Task: estimate the r²SCAN result for Mg2Ag3In in P-3m1.
Answer: theoretical energy band gap 0.00 eV

Q: What does HSE06 give for a (110)-oriented surface of tetragonal Ta$_5$Rh$_4$Pd in #123 (8.0 Å thick)?
A: The theoretical energy band gap is 0.00 eV.

Q: What does CAM-B3LYP give for rhombohedral BaSrScBiO$_6$ in #146?
A: The theoretical energy band gap is 6.59 eV.

Task: estimate the N12-SX result for monoclinic Ca$_4$Al$_3$GaO$_{10}$ in #8.
Answer: theoretical energy band gap 5.11 eV